DFT results

orthorhombic SnSO (Pna2₁, orthorhombic)
functional: MACE-MPA-0+D3(BJ) (machine-learned potential)
remark: doubtful: it relaxed to a cell whose proportions differ from the given one's by over 8%
excess enthalpy over a mechanical mixture of Pbcn SnO₂ and Pbcn SnS₂: 177.5 meV per atom